Calculated properties

freestanding (010)-oriented monoclinic HfO2 (P21/c) thin film with a thickness of 6 cation layers, 1 O per face in a 26 Å² surface unit cell, each replaced with 2 F
functional: r2SCAN+rVV10
remark: not checked against measurements
surface energy γ (mean of both faces, relative to the crystal and free HF and H2O at 0 K): 0.5 J/m2
E_form referenced to monoclinic P21/c bulk and free molecular HF and H2O at 0 K: 123.5 meV per cation
ΔE_rxn per O exchanged for 2 F (clean-slab reference, HF consumed, H2O formed, negative if favored): -2.212 eV
vacuum-level difference ΔE_vac between the two sides (absolute value): 0.00 eV
change in ionization potential relative to the bare film (from the bulk VBM, averaged over both surfaces): 0.05 eV

free-standing (112) slab of tetragonal (P42/nmc) ZrO2 with 8 cation layers, Miller indices referred to a 3.6 × 3.6 × 5.2 Å cell, NH substituted for O, 3 per 37 Å² surface cell on each side
functional: LDA on r2SCAN+rVV10 geometries
remark: not checked against measurements
surface energy γ (mean of both faces, relative to the crystal and free NH3 and H2O at 0 K): 2.9 J/m2
E_form referenced to monoclinic P21/c bulk and free molecular NH3 and H2O at 0 K: 885.3 meV per cation
polymorph energy of the bulk from which the slab was cut, measured from the monoclinic (P21/c) bulk: 54.7 meV per cation
total-energy change per substitution of NH for O on the bare film, with uptake of NH3 and release of H2O (negative when energetically favoured): 0.832 eV

freestanding (011)-oriented monoclinic Hf0.5Zr0.5O2 (P21/c) thin film with a thickness of 7 cation layers, plane-by-plane Hf/Zr ordering, uncovered surfaces
functional: r2SCAN on r2SCAN+rVV10 geometries
remark: not checked against measurements
surface energy γ (mean of both faces): 1.8 J/m2
energy with respect to the bulk monoclinic (P21/c) phase: 603.3 meV per cation
vacuum-level difference ΔE_vac between the two sides (absolute value): 0.40 eV

isolated slab of 6 cation layers cleaved from bulk brookite TiO2 parallel to (100), Miller indices referred to a 9.2 × 5.4 × 5.1 Å cell, NH substituted for O, 1 per 28 Å² surface cell on each side
functional: r2SCAN+rVV10
remark: not checked against measurements
surface energy γ (mean of both faces, relative to the crystal and free NH3 and H2O at 0 K): 2.0 J/m2
total-energy change per substitution of NH for O on the bare film, with uptake of NH3 and release of H2O (negative when energetically favoured): 1.170 eV